Simulation summary

Task: estimate the transition-state theory on rev-vdW-DF2//r²SCAN+rVV10 (no better than guessing on published processes) result for the initial uptake of bis(ethylcyclopentadienyl)ruthenium after the inhibitor 1,3-dimethylimidazol-2-ylidene (100 Pa; a full layer wherever it stays) on bare Cu(111) versus methylated amorphous SiO2 (a model of SiOCH), with 2.8 Si-CH3 and 1.4 OH per nm² (precursor at 10 Pa) (remark: this method missed its lab check on sticking probabilities; first steps on ideal surfaces, not a film's selectivity; one patch of a glass that a learned potential made; the limits are for a further step that takes 1 s or no time; the slab may have a lower form; this approach missed its lab check on selectivity; uptake on Cu(111) is rough; uptake on SiOCH may be too high).
Answer: lower limit of log10 of the uptake rate on Cu(111) over that on SiOCH (150 °C) -8.1 and upper limit of log10 of the uptake rate on Cu(111) over that on SiOCH (150 °C) -5.2